First-principles data

C7H4AgBrO3 [P21/c] by r2SCAN+rVV10 => band gap pressure coefficient -47.4 meV/GPa, calculated hydrostatic deformation potential of the gap (dE_g/dlnV) 0.74 eV, calculated V(∂E$_{g}$^dir/∂V) 1.39 eV, incompressibility K 15.6 GPa
Ti$_{5}$Co$_{7}$ intermetallic [P-3m1, #164] by r²SCAN => magnetization M 0.00 μB per atom
CaIn2Sn2 [Cmcm] by r²SCAN => resistivity–mean free path product along the worst axis 14.0 ×10⁻¹⁶ Ω m²
Mn(SO$_{4}$)F [C2/c, #15] by HSE06 => calculated VBM–CBM gap 1.76 eV